| Compound | Symmetry | Method | Remark | Electron band mass [m0] |
|---|---|---|---|---|
| PdSeO3 | P21/m | optB88-vdW | - | 2.08 |
| CaMg7O2F12 | Pm | DFT (PBEsol) | - | 0.48 |
| ZnSnO2 | Cm | DFT (PBEsol) | - | 0.20 |
| hexagonal MoSTe | P6$_{3}$mc | PBE+D3(BJ) | - | 0.51 |
| rhombohedral In$_{4}$Al$_{4}$P$_{4}$Sb$_{3}$As | R3m | DFT (PBE) | doubtful: the gap is so narrow that the bands may be inverted | 0.05 |
| cubic ordered Na$_{0.75}$Li$_{0.25}$H | Pm$\bar{3}$m | PW91 | - | 0.64 |
| trigonal HgSbAsO$_{6}$ | P312 | DFT (PBE) | - | 0.17 |
| NbCoPb | F-43m | DFT (PBE) | - | 1.49 |